Relaxed structures from a DFT study of these cases:
- a C vacancy with added 4 H near the interface of nitrided SiO2 on the polar faces of 4H-SiC
- a C vacancy near the interface of nitrided SiO2 on the polar faces of 4H-SiC

They can include metastable forms and reference structures, such as a clean host or a free molecule. Learned potentials proposed many of the starting structures, and made any amorphous part.

A periodic cell (C82H7N13O62Si122, charge +2), relaxed in r2SCAN:
286
Lattice="11.0972 0 0 -0.4268 11.089 0 -0.4669 -0.38 26.8402" pbc="T T T"
C 7.983 0.704 0.538
C 2.024 2.061 0.709
C 6.344 6.514 0.748
C 3.286 7.288 0.685
C 0.208 7.95 0.677
C 10.128 2.942 0.789
N 5.004 1.38 0.918
C 1.216 5.061 0.858
N 8.374 8.786 0.879
N 5.406 9.568 0.859
N 2.449 10.252 0.938
N 10.541 10.972 0.891
N 7.095 3.61 0.97
N 4.194 4.286 0.97
N 9.251 5.825 1.006
Si 7.104 10.009 1.233
Si 1.574 0.327 1.339
Si 9.725 1.138 1.288
Si 6.681 1.905 1.334
Si 3.755 2.591 1.343
Si 5.03 7.852 1.257
Si 1.994 8.551 1.312
Si 10.044 9.29 1.274
Si 4.14 10.76 1.339
Si 0.763 3.336 1.408
Si 8.777 4.137 1.417
Si 5.842 4.779 1.425
Si 2.946 5.516 1.413
Si 8.05 7.077 1.391
Si -0.158 6.251 1.452
C 1.575 0.381 3.24
C 9.679 1.135 3.201
C 6.709 1.861 3.234
C 4.997 7.771 3.187
C 1.993 8.496 3.219
C 10.123 9.238 3.199
C 7.132 10.027 3.175
C 4.145 10.734 3.238
C 3.713 2.595 3.251
C 0.745 3.341 3.284
C 8.831 4.09 3.295
C 5.856 4.828 3.301
C 2.884 5.563 3.291
C -0.12 6.288 3.312
C 7.981 7.058 3.276
Si 6.286 0.143 3.847
Si 6.701 8.298 3.843
Si 3.715 9.003 3.83
Si 0.718 9.737 3.84
Si 8.839 10.488 3.825
Si 3.289 0.873 3.859
Si 0.291 1.614 3.851
Si 8.405 2.356 3.873
Si 5.425 3.09 3.885
Si 2.453 3.829 3.899
Si 10.546 4.563 3.91
Si 7.557 5.329 3.91
Si 4.585 6.063 3.891
Si 1.591 6.782 3.884
Si 9.69 7.539 3.891
C 0.282 1.626 5.748
C 8.841 10.482 5.746
C 6.297 0.142 5.758
C 3.292 0.874 5.768
C 8.41 2.355 5.779
C 5.43 3.092 5.788
C 2.447 3.834 5.799
C 10.548 4.572 5.803
C 7.557 5.324 5.803
C 4.581 6.063 5.793
C 1.586 6.78 5.789
C 9.689 7.537 5.792
C 6.697 8.282 5.767
C 3.717 9.001 5.754
C 0.725 9.736 5.75
Si 1.555 0.394 6.306
Si 2.006 8.499 6.348
Si 4.173 10.734 6.331
Si 9.683 1.114 6.374
Si 6.71 1.864 6.4
Si 3.727 2.601 6.398
Si 0.733 3.34 6.395
Si 8.832 4.086 6.397
Si 5.853 4.822 6.412
Si 2.88 5.561 6.406
Si -0.131 6.303 6.401
Si 7.979 7.048 6.408
Si 5.001 7.78 6.402
Si 10.116 9.258 6.391
Si 7.139 9.996 6.387
C 1.546 0.395 8.196
C 9.687 1.109 8.269
C 6.706 1.859 8.306
C 3.728 2.597 8.302
C 0.735 3.335 8.298
C 8.827 4.089 8.282
C 5.846 4.817 8.314
C 2.879 5.568 8.304
C -0.126 6.312 8.294
C 7.983 7.043 8.315
C 4.998 7.777 8.316
C 2.006 8.507 8.301
C 10.124 9.262 8.307
C 7.139 9.995 8.296
C 4.177 10.73 8.259
Si 2.433 10.262 8.527
Si -0.137 -0.102 8.919
Si 7.987 0.628 8.93
Si 5.004 1.368 8.925
Si 2.026 2.079 8.879
Si 10.089 2.84 8.867
Si 7.131 3.591 8.934
Si 1.166 5.093 8.893
Si 9.269 5.803 8.932
Si 6.278 6.537 8.946
Si 0.288 8.024 8.942
Si 8.419 8.765 8.939
Si 5.451 9.483 8.937
Si 4.145 4.326 8.951
Si 3.3 7.284 8.951
H 2.052 10.758 10.045
H 2.809 10.443 10.224
C 10.08 2.833 10.725
C -0.171 -0.09 10.849
C 7.977 0.628 10.839
C 4.984 1.327 10.842
C 2.04 1.987 10.773
C 7.134 3.585 10.838
C 1.171 5.087 10.766
C 9.274 5.794 10.843
C 6.278 6.525 10.85
C 8.448 8.757 10.842
C 4.141 4.305 10.87
C 3.284 7.298 10.878
C 0.291 8.019 10.866
C 5.523 9.449 10.853
Si 0.719 3.315 11.176
H 3.2 9.854 11.218
Si 9.666 1.159 11.455
Si 6.71 1.87 11.463
Si 3.697 2.567 11.496
Si 8.861 4.06 11.454
Si 5.866 4.805 11.498
Si 2.844 5.513 11.521
Si -0.128 6.244 11.514
Si 7.995 7.035 11.456
Si 5.02 7.737 11.523
Si 10.114 9.273 11.505
Si 7.192 9.982 11.479
H 1.627 10.146 11.54
Si 1.926 8.322 11.637
Si 4.41 10.711 11.586
Si 1.373 0.473 11.697
C 0.735 3.309 12.904
C 6.685 1.876 13.333
C 8.005 7.051 13.319
C 9.721 1.172 13.358
C 3.688 2.597 13.398
C 8.902 4.047 13.373
C 5.906 4.821 13.409
C 4.981 7.713 13.439
C 10.124 9.308 13.414
C 7.13 10.003 13.37
C 4.165 10.7 13.423
C 2.829 5.494 13.452
C -0.121 6.249 13.463
C 1.974 8.469 13.451
C 1.563 0.43 13.614
Si 2.212 3.727 13.922
Si -0.379 4.386 13.926
Si 6.293 0.161 14.018
Si 0.329 1.862 13.986
Si 8.404 2.361 13.959
Si 5.428 3.122 14.027
Si 7.663 5.326 13.952
Si 9.676 7.576 13.995
Si 6.716 8.255 14.006
Si 3.708 8.96 13.991
Si 8.815 10.554 13.987
Si 3.344 0.89 14.063
Si 4.562 5.948 14.086
Si 1.566 6.694 14.157
Si 0.706 9.73 14.157
C 0.726 3.33 15.234
H 6.717 8.251 15.485
O 8.404 2.198 15.594
O 7.952 5.447 15.559
O 3.489 8.925 15.602
O 8.579 10.75 15.615
N 6.331 0.414 15.742
O 3.664 0.958 15.673
O 4.552 5.672 15.716
N 9.505 7.77 15.697
N 5.385 3.103 15.777
N 1.636 6.769 15.91
N 0.741 9.405 15.877
Si 7.954 0.765 16.253
Si 5.08 1.469 16.347
H 0.707 3.318 16.322
Si 2.141 8.411 16.362
Si 8.981 6.312 16.469
O 10.354 5.434 16.72
Si 5.015 4.496 16.772
Si -0.631 8.762 16.756
Si 0.604 6.231 17.233
O 6.129 5.176 17.733
O 7.944 0.882 17.822
O 3.908 3.924 17.845
O 8.217 6.779 17.776
O 0.029 7.666 17.761
O 2.61 8.379 17.874
O 9.744 9.68 17.863
O 4.929 1.528 17.953
O 1.162 5.631 18.642
Si 6.871 6.354 18.562
O 5.949 7.677 18.709
O 0.288 0.634 18.838
Si 3.996 2.594 18.792
O 2.523 1.971 18.979
Si 7.627 0.387 19.329
O 6.034 10.341 19.341
Si 10.012 10.465 19.255
Si 2.478 8.838 19.412
O 2.076 10.402 19.375
Si 1.728 0.723 19.588
O 9.01 -0.243 19.831
Si 5.544 8.838 19.773
O 7.439 5.807 19.959
O 3.957 8.777 20.042
O 10.147 6.209 20.134
Si 0.687 6.356 20.067
O 1.438 7.815 20.128
O 7.41 1.739 20.175
O 4.629 2.837 20.242
O -0.368 9.79 20.577
Si 8.809 5.521 20.78
O 8.928 3.896 20.896
O 1.426 0.844 21.187
O 6.255 8.441 21.158
Si 7.922 2.714 21.38
O 1.201 5.617 21.413
Si 5.127 2.625 21.766
Si 0.215 10.656 21.848
O 6.549 3.385 21.942
O 5.421 1.073 22.155
O 8.578 6.16 22.235
O 7.582 10.438 22.179
O 8.664 1.839 22.526
Si 6.605 9.207 22.523
O 10.528 0.03 22.785
O 3.976 3.127 22.766
O 1.266 9.884 22.81
Si 8.976 0.325 23.015
Si 1.3 5.773 23.015
O 5.292 9.802 23.247
O 2.36 6.915 23.442
Si 5.268 0.232 23.53
Si 7.726 6.622 23.506
O 7.335 8.176 23.485
O 1.824 4.372 23.595
O 6.394 5.713 23.663
O -0.097 6.138 23.731
O 3.711 0.222 23.882
Si 3.187 3.661 24.058
Si 2.035 10.346 24.167
O 8.633 0.009 24.585
O 4.594 7.317 24.727
O 6.136 0.862 24.771
O 4.206 4.676 24.801
Si 5.301 5.858 24.831
O 8.63 6.532 24.825
Si 2.995 7.519 24.79
O 2.571 9.051 24.95
O 1.499 0.12 25.133
O 2.658 2.524 25.084
Si 10.124 6.053 25.086
O -0.056 2.156 25.201
O 8.26 2.373 25.348
Si 7.596 0.868 25.499
O 9.987 4.471 25.461
Si 1.421 1.648 25.667
Si 9.731 2.912 25.803
O 2.516 6.689 26.116
O -0.285 7.144 26.115
O 6.148 5.849 26.207
H 0.794 4.691 26.607

A periodic cell (C82H7N13O62Si122), relaxed in r2SCAN:
286
Lattice="11.0972 0 0 -0.4268 11.089 0 -0.4669 -0.38 26.8402" pbc="T T T"
C 7.977 0.702 0.538
C 2.017 2.06 0.709
C 3.279 7.287 0.69
C 0.201 7.949 0.681
C 10.121 2.94 0.79
C 6.334 6.515 0.753
N 4.998 1.378 0.914
C 1.208 5.06 0.855
N 8.367 8.784 0.879
N 5.399 9.565 0.858
N 2.442 10.25 0.933
N 10.534 10.97 0.889
N 7.087 3.609 0.965
N 4.187 4.285 0.965
N 9.242 5.824 1
Si 7.097 10.005 1.246
Si 9.719 1.135 1.299
Si 6.673 1.904 1.343
Si 5.021 7.851 1.273
Si 1.987 8.55 1.323
Si 10.037 9.288 1.287
Si 1.568 0.324 1.351
Si 3.75 2.589 1.353
Si 0.756 3.335 1.416
Si 8.768 4.136 1.425
Si 5.835 4.777 1.431
Si 2.938 5.514 1.419
Si 8.042 7.076 1.4
Si 4.132 10.757 1.35
Si -0.167 6.25 1.459
C 1.569 0.379 3.239
C 9.672 1.133 3.201
C 6.702 1.858 3.233
C 3.707 2.592 3.249
C 4.989 7.77 3.19
C 1.986 8.494 3.219
C 10.117 9.238 3.2
C 7.124 10.026 3.176
C 4.138 10.732 3.237
C 0.738 3.338 3.281
C 8.823 4.088 3.293
C 5.849 4.827 3.299
C 2.877 5.561 3.286
C -0.128 6.287 3.309
C 7.974 7.056 3.276
Si 3.706 9.003 3.848
Si 8.831 10.486 3.838
Si 6.276 0.141 3.862
Si 3.281 0.871 3.874
Si 0.287 1.61 3.864
Si 8.399 2.353 3.882
Si 5.419 3.088 3.894
Si 2.447 3.826 3.906
Si 10.539 4.561 3.916
Si 7.55 5.328 3.919
Si 4.576 6.062 3.901
Si 1.583 6.78 3.893
Si 9.683 7.538 3.901
Si 6.693 8.297 3.855
Si 0.713 9.736 3.857
C 0.281 1.618 5.748
C 8.833 10.479 5.749
C 6.283 0.14 5.76
C 3.285 0.873 5.766
C 8.404 2.352 5.777
C 5.425 3.092 5.786
C 2.441 3.829 5.792
C 10.54 4.569 5.796
C 7.55 5.324 5.801
C 4.574 6.062 5.791
C 1.579 6.776 5.778
C 9.683 7.537 5.79
C 6.689 8.282 5.768
C 3.708 9 5.755
C 0.72 9.734 5.752
Si 1.558 0.386 6.344
Si 9.681 1.112 6.385
Si 6.702 1.859 6.41
Si 3.72 2.595 6.408
Si 0.727 3.335 6.4
Si 8.826 4.084 6.404
Si 5.845 4.822 6.42
Si 2.87 5.557 6.411
Si -0.134 6.301 6.406
Si 7.973 7.05 6.417
Si 4.989 7.783 6.415
Si 1.999 8.495 6.379
Si 10.115 9.258 6.407
Si 7.126 9.998 6.401
Si 4.153 10.732 6.369
C 1.553 0.391 8.204
C 9.685 1.107 8.268
C 6.702 1.86 8.303
C 3.726 2.595 8.294
C 0.728 3.335 8.283
C 8.822 4.089 8.278
C 5.841 4.82 8.312
C 2.872 5.558 8.294
C -0.135 6.307 8.286
C 7.977 7.046 8.313
C 4.986 7.779 8.314
C 1.998 8.488 8.27
C 10.121 9.262 8.308
C 7.125 9.995 8.3
C 4.16 10.732 8.258
Si 2.418 10.247 8.718
Si -0.116 -0.098 8.931
Si 7.984 0.63 8.934
Si 4.996 1.358 8.94
Si 2.022 2.073 8.886
Si 10.088 2.839 8.867
Si 7.126 3.591 8.937
Si 1.158 5.089 8.893
Si 9.264 5.805 8.933
Si 6.268 6.546 8.948
Si 8.413 8.774 8.944
Si 5.417 9.499 8.948
Si 4.138 4.32 8.952
Si 3.28 7.276 8.958
Si 0.296 8.02 8.951
H 2.331 10.325 10.157
C 10.079 2.84 10.72
C -0.12 -0.079 10.843
C 7.988 0.635 10.836
C 5.011 1.357 10.841
C 2.022 2.062 10.753
C 7.137 3.597 10.835
C 1.159 5.096 10.759
C 9.268 5.8 10.838
C 6.274 6.542 10.846
C 8.427 8.778 10.843
C 4.144 4.309 10.864
C 3.273 7.24 10.87
C 0.288 8.001 10.866
C 5.435 9.489 10.855
Si 0.721 3.331 11.168
Si 9.7 1.152 11.444
Si 8.861 4.066 11.444
Si 7.991 7.048 11.446
H 3.115 9.55 11.429
Si 6.707 1.874 11.454
Si 3.699 2.578 11.471
Si 5.861 4.816 11.485
Si 2.841 5.516 11.499
Si -0.125 6.266 11.496
Si 4.984 7.748 11.501
Si 10.133 9.284 11.485
Si 7.137 10.001 11.469
H 3.098 0.101 11.553
Si 1.527 0.447 11.647
Si 1.972 8.411 11.618
H 1.48 9.97 11.572
Si 4.217 10.739 11.593
C 0.73 3.316 12.898
C 9.724 1.175 13.348
C 6.688 1.879 13.332
C 8.002 7.056 13.313
C 3.687 2.593 13.391
C 8.899 4.052 13.365
C 5.903 4.826 13.4
C 2.824 5.489 13.445
C 4.971 7.718 13.428
C 10.127 9.31 13.406
C 7.125 10.008 13.364
C -0.128 6.248 13.458
C 1.969 8.437 13.482
C 4.175 10.705 13.47
C 1.565 0.436 13.621
Si 8.409 2.362 13.942
Si 2.21 3.727 13.908
Si -0.379 4.387 13.913
Si 7.659 5.329 13.935
Si 6.285 0.16 14.01
Si 0.341 1.854 13.966
Si 5.424 3.123 14.005
Si 9.681 7.579 13.976
Si 6.705 8.26 13.985
Si 3.697 8.964 13.996
Si 8.819 10.555 13.965
Si 3.34 0.885 14.076
Si 4.553 5.956 14.065
Si 1.563 6.698 14.142
Si 0.719 9.732 14.137
C 0.719 3.331 15.224
H 6.712 8.252 15.467
O 8.416 2.207 15.585
O 7.941 5.451 15.553
O 3.505 8.9 15.622
O 8.585 10.751 15.604
N 6.343 0.426 15.747
O 3.662 0.985 15.698
O 4.555 5.685 15.708
N 9.509 7.766 15.691
N 5.391 3.113 15.768
N 1.623 6.751 15.916
N 0.743 9.401 15.882
Si 7.966 0.773 16.23
Si 5.092 1.48 16.336
H 0.703 3.322 16.313
Si 2.138 8.395 16.341
Si 8.976 6.314 16.451
Si 5.01 4.501 16.746
O 10.335 5.427 16.742
Si -0.625 8.755 16.742
Si 0.593 6.228 17.223
O 6.115 5.173 17.735
O 7.973 0.888 17.809
O 3.905 3.933 17.835
O 8.21 6.779 17.767
O 0.013 7.658 17.771
O 2.591 8.364 17.87
O 9.742 9.672 17.86
O 4.952 1.545 17.954
Si 6.864 6.354 18.541
O 1.148 5.63 18.646
O 5.944 7.679 18.7
O 0.284 0.638 18.834
Si 4.001 2.602 18.771
O 2.53 1.969 18.97
Si 10.008 10.464 19.239
Si 7.634 0.391 19.301
O 6.039 10.346 19.327
Si 2.471 8.835 19.394
O 2.07 10.401 19.375
Si 1.728 0.725 19.572
O 9.01 -0.237 19.831
Si 5.54 8.845 19.752
O 7.426 5.816 19.951
O 3.953 8.787 20.028
O 10.134 6.222 20.14
Si 0.676 6.365 20.055
O 1.437 7.82 20.137
O 7.404 1.737 20.163
O 4.613 2.845 20.237
O -0.374 9.795 20.572
Si 8.795 5.527 20.768
O 8.917 3.899 20.883
O 6.246 8.45 21.145
O 1.423 0.853 21.174
Si 7.913 2.713 21.363
O 1.182 5.624 21.409
Si 5.117 2.627 21.754
Si 0.21 10.666 21.835
O 6.541 3.385 21.931
O 5.415 1.077 22.148
O 8.561 6.15 22.231
O 7.582 10.435 22.178
O 8.654 1.841 22.514
Si 6.598 9.208 22.51
O 10.524 0.042 22.776
O 3.972 3.127 22.764
O 1.26 9.896 22.802
Si 8.971 0.33 23.011
Si 1.283 5.776 23.009
O 5.287 9.806 23.236
O 2.338 6.92 23.442
Si 5.266 0.237 23.524
Si 7.715 6.617 23.502
O 7.32 8.17 23.471
O 1.817 4.374 23.581
O 6.384 5.707 23.664
O -0.112 6.132 23.732
O 3.708 0.227 23.875
Si 3.176 3.662 24.053
Si 2.029 10.355 24.16
O 8.629 0.012 24.58
O 4.581 7.318 24.697
O 6.137 0.862 24.762
O 4.193 4.679 24.793
Si 5.288 5.862 24.831
O 8.621 6.535 24.818
Si 2.983 7.523 24.788
O 2.567 9.057 24.935
O 1.492 0.127 25.122
O 2.645 2.526 25.074
Si 10.113 6.051 25.093
O -0.063 2.159 25.2
O 8.257 2.369 25.343
Si 7.594 0.864 25.507
O 9.971 4.468 25.453
Si 1.412 1.65 25.676
Si 9.723 2.91 25.812
O 2.516 6.697 26.114
O -0.295 7.146 26.113
O 6.13 5.865 26.204
H 0.787 4.689 26.605

A periodic cell (C82H7N13O62Si122, charge +1, net moment 1 μB), relaxed in r2SCAN:
286
Lattice="11.0972 0 0 -0.4268 11.089 0 -0.4669 -0.38 26.8402" pbc="T T T"
C 7.979 0.703 0.533
C 2.02 2.061 0.705
C 6.338 6.516 0.748
C 3.282 7.288 0.684
C 0.204 7.951 0.676
C 10.124 2.941 0.785
N 5 1.378 0.912
C 1.212 5.061 0.85
N 8.369 8.786 0.876
N 5.401 9.566 0.855
N 2.445 10.251 0.931
N 10.537 10.972 0.886
N 7.09 3.609 0.963
N 4.19 4.285 0.963
N 9.245 5.826 0.998
Si 7.099 10.008 1.236
Si 1.571 0.326 1.342
Si 9.721 1.137 1.289
Si 6.675 1.904 1.335
Si 3.752 2.59 1.344
Si 5.024 7.852 1.264
Si 1.99 8.551 1.316
Si 10.04 9.29 1.278
Si 4.135 10.758 1.342
Si 0.759 3.336 1.407
Si 8.772 4.137 1.416
Si 5.838 4.778 1.424
Si 2.941 5.515 1.412
Si 8.044 7.077 1.392
Si -0.163 6.251 1.45
C 1.571 0.38 3.235
C 9.674 1.135 3.196
C 6.704 1.859 3.23
C 3.709 2.593 3.246
C 4.991 7.771 3.187
C 1.989 8.495 3.216
C 10.119 9.239 3.196
C 7.125 10.027 3.172
C 4.14 10.733 3.234
C 0.741 3.34 3.276
C 8.826 4.09 3.288
C 5.851 4.828 3.296
C 2.88 5.562 3.283
C -0.125 6.287 3.304
C 7.976 7.057 3.272
Si 6.695 8.297 3.846
Si 3.709 9.004 3.841
Si 0.716 9.737 3.847
Si 8.832 10.487 3.826
Si 6.276 0.141 3.856
Si 3.284 0.872 3.865
Si 0.289 1.612 3.852
Si 8.4 2.356 3.87
Si 5.421 3.089 3.886
Si 2.45 3.828 3.897
Si 10.542 4.563 3.906
Si 7.552 5.329 3.91
Si 4.58 6.063 3.893
Si 1.587 6.781 3.885
Si 9.686 7.537 3.889
C 0.282 1.622 5.74
C 0.722 9.735 5.749
C 8.832 10.48 5.742
C 6.282 0.14 5.761
C 3.287 0.874 5.763
C 8.403 2.356 5.771
C 5.427 3.092 5.784
C 2.444 3.831 5.788
C 10.543 4.572 5.793
C 7.553 5.324 5.797
C 4.577 6.062 5.788
C 1.583 6.779 5.777
C 9.684 7.534 5.783
C 6.692 8.282 5.764
C 3.711 9.001 5.754
Si 1.56 0.39 6.325
Si 9.679 1.117 6.36
Si 6.703 1.86 6.402
Si 3.723 2.597 6.398
Si 0.73 3.339 6.388
Si 8.829 4.086 6.394
Si 5.848 4.822 6.412
Si 2.873 5.558 6.402
Si -0.131 6.303 6.396
Si 7.975 7.049 6.406
Si 4.991 7.783 6.406
Si 2.004 8.497 6.373
Si 10.114 9.254 6.382
Si 7.126 9.997 6.391
Si 4.15 10.732 6.366
C 1.547 0.399 8.193
C 9.677 1.117 8.253
C 6.706 1.86 8.303
C 3.728 2.595 8.293
C 0.732 3.34 8.281
C 8.828 4.09 8.276
C 5.847 4.818 8.31
C 2.876 5.557 8.291
C -0.131 6.312 8.286
C 7.98 7.043 8.309
C 4.99 7.777 8.312
C 2.004 8.492 8.273
C 10.116 9.256 8.293
C 7.124 9.994 8.299
C 4.152 10.733 8.27
Si 2.408 10.253 8.726
Si -0.14 -0.097 8.84
Si 7.985 0.628 8.924
Si 5.001 1.362 8.934
Si 2.022 2.081 8.87
Si 10.095 2.845 8.856
Si 7.133 3.592 8.932
Si 4.144 4.321 8.944
Si 1.164 5.096 8.887
Si 9.27 5.806 8.927
Si 6.272 6.543 8.942
Si 0.302 8.024 8.937
Si 8.408 8.767 8.931
Si 5.414 9.495 8.941
Si 3.287 7.272 8.951
H 2.173 10.336 10.163
C 10.101 2.834 10.716
H 0.563 10.519 10.737
C -0.1 -0.148 10.802
C 8.029 0.622 10.835
C 5.032 1.365 10.841
C 2.035 2.118 10.751
C 7.155 3.597 10.834
C 1.168 5.115 10.76
C 9.284 5.801 10.838
C 6.281 6.537 10.844
C 8.417 8.763 10.838
C 4.161 4.308 10.863
C 3.295 7.21 10.869
C 0.305 8.029 10.869
C 5.427 9.48 10.855
Si 0.726 3.368 11.174
Si 8.873 4.067 11.446
Si 7.991 7.032 11.448
H 2.913 9.563 11.403
Si 9.729 1.171 11.46
Si 6.734 1.877 11.455
Si 3.736 2.596 11.475
Si 5.876 4.814 11.487
Si 2.858 5.505 11.503
Si -0.112 6.274 11.503
Si 4.992 7.737 11.505
Si 10.096 9.222 11.511
Si 7.137 9.993 11.472
H 3.038 0.028 11.557
Si 2.008 8.351 11.613
Si 4.24 10.751 11.569
Si 1.639 0.627 11.768
C 0.736 3.317 12.906
C 9.743 1.166 13.347
C 6.7 1.876 13.329
C 8.006 7.051 13.314
C 3.697 2.593 13.396
C 8.909 4.048 13.366
C 5.912 4.824 13.401
C 2.832 5.49 13.448
C 4.976 7.714 13.43
C 10.125 9.305 13.408
C 7.126 10.003 13.362
C 4.168 10.702 13.449
C -0.121 6.25 13.46
C 1.97 8.44 13.47
C 1.569 0.447 13.661
Si 8.416 2.36 13.943
Si 2.219 3.734 13.918
Si -0.374 4.395 13.922
Si 7.666 5.325 13.943
Si 6.289 0.157 14.007
Si 0.337 1.872 13.998
Si 5.44 3.124 14.015
Si 9.68 7.571 13.989
Si 6.708 8.254 13.991
Si 3.7 8.961 13.993
Si 8.817 10.548 13.97
Si 3.366 0.89 14.099
Si 4.561 5.953 14.072
Si 0.721 9.717 14.138
Si 1.568 6.698 14.151
C 0.726 3.346 15.237
H 6.717 8.251 15.471
O 8.434 2.195 15.58
O 7.953 5.446 15.555
O 3.502 8.909 15.613
O 8.591 10.745 15.602
N 6.349 0.424 15.739
O 3.679 0.982 15.71
O 4.561 5.679 15.71
N 9.509 7.767 15.695
N 5.407 3.112 15.772
N 1.632 6.754 15.917
N 0.745 9.399 15.873
Si 7.972 0.766 16.236
H 0.71 3.337 16.325
Si 2.143 8.398 16.349
Si 5.11 1.482 16.351
Si 8.981 6.313 16.462
O 10.345 5.431 16.735
Si -0.624 8.759 16.747
Si 5.021 4.502 16.757
Si 0.601 6.229 17.232
O 6.127 5.176 17.735
O 7.97 0.886 17.81
O 3.913 3.929 17.833
O 8.215 6.782 17.771
O 0.022 7.663 17.766
O 2.6 8.373 17.871
O 9.748 9.681 17.857
O 4.968 1.548 17.962
O 1.157 5.631 18.648
Si 6.871 6.357 18.552
O 5.949 7.681 18.7
O 0.295 0.639 18.83
Si 4.01 2.603 18.782
O 2.541 1.967 18.969
Si 10.017 10.469 19.243
Si 7.637 0.393 19.311
O 6.044 10.346 19.328
Si 2.478 8.837 19.402
O 2.079 10.403 19.375
Si 1.736 0.726 19.577
O 9.018 -0.234 19.828
Si 5.547 8.845 19.758
O 7.435 5.816 19.955
O 3.96 8.785 20.031
O 10.142 6.221 20.138
Si 0.684 6.362 20.063
O 1.442 7.819 20.134
O 7.411 1.743 20.163
O 4.624 2.855 20.242
O -0.365 9.796 20.569
Si 8.805 5.528 20.774
O 8.927 3.901 20.887
O 6.257 8.448 21.146
O 1.428 0.853 21.176
Si 7.922 2.716 21.368
O 1.193 5.621 21.411
Si 5.126 2.632 21.761
Si 0.216 10.664 21.837
O 6.551 3.387 21.936
O 5.42 1.079 22.146
O 8.571 6.157 22.233
O 7.585 10.439 22.174
O 8.665 1.841 22.514
Si 6.604 9.211 22.513
O 10.53 0.036 22.776
O 3.979 3.131 22.767
O 1.268 9.893 22.8
Si 8.977 0.329 23.01
Si 1.292 5.776 23.012
O 5.29 9.807 23.233
O 2.349 6.921 23.44
Si 5.269 0.237 23.521
Si 7.721 6.622 23.503
O 7.329 8.176 23.475
O 1.823 4.375 23.588
O 6.389 5.713 23.661
O -0.105 6.136 23.729
O 3.712 0.229 23.872
Si 3.183 3.664 24.056
Si 2.034 10.354 24.159
O 8.633 0.012 24.578
O 4.588 7.321 24.707
O 6.139 0.863 24.761
O 4.2 4.681 24.797
Si 5.295 5.864 24.829
O 8.626 6.537 24.82
Si 2.99 7.524 24.786
O 2.572 9.058 24.938
O 1.496 0.126 25.121
O 2.653 2.526 25.078
Si 10.118 6.054 25.087
O -0.059 2.159 25.196
O 8.259 2.372 25.34
Si 7.596 0.867 25.499
O 9.977 4.47 25.452
Si 1.417 1.65 25.668
Si 9.727 2.912 25.803
O 2.516 6.697 26.111
O -0.289 7.146 26.111
O 6.14 5.861 26.203
H 0.791 4.691 26.6
